Simulation summary

When Co$_{2}$CuFeLa$_{4}$Ge$_{8}$ (#8) ((001) plane strained biaxially by -3%) is calculated with r2SCAN+SOC, the density of states within about 0.4 eV of the Fermi level is 0.488 states/eV per atom. We ran DFT (LDA) on CoMn$_{4}$Nb$_{5}$ (#123) and found that its density of states within about 0.2 eV of the Fermi level is 0.647 states/eV per atom, its spin polarisation near the Fermi level is 7.20 % and its largest spin moment on one atom is 0.926 μB. We ran DFT (r2SCAN) on pyrochlore Sn$_{2}$Bi$_{2}$O$_{7}$ (uniaxially strained by -1% along [110]) and found that its calculated band gap is 3.13 eV. Experiment gives unstrained Sn2Bi2O7 (phase not stated) an optical gap of 2.75 eV (Tauc plot, hydrothermal powder, UV-vis diffuse reflectance). We ran hybrid DFT (HSE06) on SnZnCdO$_{4}$ (#10) and found that its onset of strong absorption (10 per μm) is 3.946 eV, its reflectance at 589 nm is 11.74 %, its refractive index at 589 nm is 2.042, its extinction coefficient at 589 nm is 0.000, its refractive index at 193 nm is 2.139 and its extinction coefficient at 193 nm is 0.491. We ran DFT (r2SCAN) on BiLiBa (#194) (shear strain of +5.4% between the [0001] and [1$\bar{1}$00] directions) (remark: doubtful) and found that its mean electron effective mass is 0.37 electron masses. When NbTiVS$_{6}$ (#146) is calculated with rev-vdW-DF2, the density is 3.890 g/cm³, the mean distance to the nearest neighbour is 2.395 Å, the lattice constant a is 5.743 Å, the lattice constant c is 17.22 Å and the mean distance from the Ti site to its 6 nearest neighbours is 2.418 Å. When Ga2Al2BAs5 (R3m) (-2.4% uniaxial strain along [0001]) is calculated with GFN1-xTB (tight binding), the volume is 20.6 Å³ per atom. When HfLaSbO$_{6}$ (#149) is calculated with MACE-MPA-0 (machine-learned potential), the formation energy is -2.93 eV per atom.